Q: What does harmonic transition-state theory on rev-vdW-DF2 give for the surface reaction Ti(NH2)I3_ads → Ti(NH2)I2_ads + I_ads on TiN(100), N/Ti termination (remark: this method missed its lab check on barriers; no saddle was found on the path)?
A: The lg(k_fwd/s⁻¹) at 200 °C is 6.5, the lg(k_fwd/s⁻¹) at 300 °C is 7.9, the lg(k_fwd/s⁻¹) at 400 °C is 8.8 and the log₁₀(k_−1/s⁻¹), reverse step, per site with θ = 1 for each reacting adsorbate, T = 300 °C is 12.8.

Q: What does HSE06 give for N_i in A-type La2O3 (remark: a lower state may be missing; this method missed its lab check on levels)?
A: The no-phonon line energy for electron trapping by the defect in charge state 0 is 2.75 eV, the E_rel (e⁻ capture at q = 0) is 1.20 eV, the mean energy of the phonons coupled to electron capture by a center of charge 0 is 80 meV, the classical electron capture barrier ΔE_b (initial charge 0) is 0.50 eV, the vertical emission energy for radiative electron capture by the 0 state is 1.55 eV and the emission FWHM at 300 K for electron capture in charge state 0 is 0.77 eV.

Q: What does r²SCAN give for a Ga atom (bonded to 4 O; 3.73 Å from the defect) at interstitial H (charge -1; as H on metal; nearest metals Zn at 1.7 Å, Zn at 2.1 Å, Ga at 2.5 Å, In at 3.2 Å and Zn at 3.4 Å) in amorphous In-Ga-Zn oxide (In:Ga:Zn = 1:3:2) (remark: such values missed their lab check; a learned potential made the glass; usually not the lowest form at this charge)?
A: The ⁷¹Ga QCC (C_Q) is 20.0 MHz and the electric field gradient asymmetry parameter is 0.86.

Q: What does ωB97M-V without VV10//ωB97X-D3(BJ) give for gaseous VCl3I (name: trichloroiodovanadium)?
A: The permanent dipole moment is 0.40 D.

Task: estimate the PBEsol ΔSCF on r²SCAN+rVV10 geometries result for a surface Co atom (bonded to 7 Si, and to B of the adsorbate; 0.6 Å below the adsorbate-free surface's top heavy atom) beside intact adsorbed BCl3 on CoSi2(111) without adsorbates, its outer trilayer consisting of one Co plane between two Si planes (0.91 nm⁻² coverage) (remark: its lab check passed, but had no case like this; at best metastable, as a reacted form is lower).
Answer: Co 2p3/2 core-level shift with respect to the substrate line 0.34 eV

Task: estimate the r²SCAN with semicore states result for an O atom (bonded to 1 Ga and 2 Zn at 1.80 to 1.89 Å) in amorphous In-Ga-Zn oxide (In:Ga:Zn = 1:1:2) (defect-free, quenched sample 3) (remark: such values missed their lab check; a learned potential made the glass).
Answer: oxygen-17 quadrupolar coupling C_Q 4.84 MHz

Q: What does PBEsol give for Li-Si co-doped wurtzite GaN with 12.5% Li and 25% Si on the cation sites (fully relaxed, single Ga30Si12Li6N48 SQS, single domain) (remark: not checked against measurements)?
A: The piezoelectric stress constant e33 is 0.79 C/m², the piezoelectric stress constant e31 is -0.38 C/m², the piezoelectric stress constant e15 is -0.26 C/m² and the substrate-clamped piezoelectric coefficient (e31,f) is -0.58 C/m².

Task: estimate the LAK on r²SCAN geometries result for an O atom (bonded to 1 Ga and 2 Zn at 1.80 to 1.91 Å) in a-InGaZnO4 cooled at a rate of 3 × 10¹² K/s (quenched, defect-free, sample ID 2) (remark: such values missed their lab check; a learned potential made the glass).
Answer: oxygen-17 quadrupolar coupling C_Q 5.20 MHz